Simulation summary

Q: What does r²SCAN give for substitutional Se on the Be site in orthorhombic beryllium silicon nitride (doped with 12.5% selenium)?
A: The calculated widest band gap in the vicinity of the Fermi level is 1.948 eV and the calculated E_LUMO − E_HOMO is 1.948 eV.

Q: What does HSE give for a neutral Sn vacancy defect (next to 5 S and 1 Se) in a sheet of Sn2PtS5Se (cell size N_atoms = 27)?
A: The calculated widest band gap in the vicinity of the Fermi level is 1.239 eV and the calculated E_LUMO − E_HOMO is 1.239 eV.